## β-Ga2O3, Fe_{Ga}-Mg_{Ga} complex, charge 0, spin 2, on the Ga site with 6 O at a mean 2.00 Å and the Ga site with 6 O at a mean 2.00 Å, about C1 symmetry, nucleus: Ga with 6 O at 1.92 to 2.11 Å, 3.06 Å from the atom with the most spin
r2SCAN on HSE06 geometries results
⁶⁹Ga quadrupolar coupling constant C_Q: 13.5 MHz
integrated spin magnetization in the atom's Voronoi volume: 0.004 electrons

## GaN, Mg_{Ga}-Mn_{Ga} complex, charge 0, spin 3/2, about Cs symmetry, nucleus: Ga with 4 N at 1.94 to 1.98 Å, 3.17 Å from the atom with the most spin, mean of 2 alike
PBEsol on HSE06 geometries results
⁶⁹Ga quadrupolar coupling constant C_Q: 9.06 MHz
integrated spin magnetization in the atom's Voronoi volume: 0.008 electrons